DFT results

When a rhombohedral Ni-Ag-Cu-Al compound NiAgCu4Al2(11-20) slab [R3m] (film thickness 6.2 Å) is calculated with r2SCAN, the surface energy σ is 1.46 J m-2.
We ran PET-MAD-S 1.6 (machine-learned potential) on a tetragonal F5Fr2OV(100) slab [I4mm] (film thickness 9.5 Å) and found that its surface energy σ is 0.24 J m-2.